Simulation summary

| Formula | Symmetry | Case | Functional | Remark | Result |
|---|---|---|---|---|---|
| BaSi₂P₂ | P4₂mc, no. 105 | Ge_P center | r2SCAN with HSE06 band edges | - | 300 K emission peak width (FWHM) for capture of a CBM electron by the 0 charge state 0.25 eV |
| α-silicon nitride | P31c, no. 159 | Be_Si center, 6c lattice site at (0.09, 0.83, 0.29) in reduced coordinates | DD-RSH-CAM | further charges may be stable | 300 K emission peak width (FWHM) for capture of a CBM electron by the -1 charge state 0.75 eV |
| ordered Cd₀.₅Zn₀.₅Se | Pmn2₁, no. 31 | Se_Cd center | r2SCAN+rVV10 with HSE06 band edges | further charges may be stable | free-to-bound emission linewidth at 300 K (hole capture in charge state -2) 0.38 eV |
| Ba₂OTe | P4/nmm, no. 129 | N_O center | r2SCAN+rVV10 with HSE06 band edges | - | free-to-bound emission linewidth at 300 K (hole capture in charge state -1) 0.40 eV |
| bixbyite lutetia | - | Ce_Lu center, at (0, 0, 0), Wyckoff 8a | r2SCAN with HSE06 band edges | - | free-to-bound emission linewidth at 300 K (hole capture in charge state 0) 0.64 eV |
| post-perovskite magnesium metagermanate | Cmcm, no. 63 | Al_Ge center | r2SCAN with HSE06 band edges | further charges may be stable | 300 K emission peak width (FWHM) for capture of a CBM electron by the 0 charge state 0.80 eV |
| PdGeS₃ | C2/m, no. 12 | Sb_Ge center | r2SCAN+rVV10 with HSE06 band edges | - | free-to-bound emission linewidth at 300 K (hole capture in charge state 0) 0.34 eV |
| KNa2YSi6O15 | Imma | Na on K's site | r2SCAN with HSE06 band edges | - | 300 K emission peak width (FWHM) for capture of a CBM electron by the +1 charge state 0.86 eV |